DFT results

We ran r2SCAN on the 193Ir Mössbauer resonance in orthorhombic La3Ir2Si3 [Cmcm] and found that its iridium quadrupole splitting Δ is 2.97 mm/s, its EFG Vzz (Ir) is 19.3 ×10²¹ V/m² and its η of the EFG at Ir is 0.05.